{"compound": "Ru", "space_group": "P63/mmc", "system": "complex of an interstitial C atom and a substitutional P_Ru defect, 96-site cell, 1.74 Å separation, no common host neighbours, C with 4 Ru neighbours", "method": "r2SCAN meta-GGA", "offset Δr(P) from the lattice site [Å]": 0.57}